| Crystal | System | Method | Remark | Formation energy in charge state -1 [eV] |
|---|---|---|---|---|
| O interstitial in 1:3:2 (In:Ga:Zn) amorphous In-Ga-Zn oxide | at a site where it rests at charge 0 as a peroxide ion, with O bonded to Ga at 1.96 Å, Zn at 2.13 Å, and O bonded to Ga at 1.94 Å, Ga at 2.19 Å, Fermi level at the conduction band minimum, against ½O2 | DFT (r2SCAN) | a learned potential made the glass; not checked against measurements, and a related check on crystals missed; a single hole may be bound too weakly; one site in one model | -0.30 |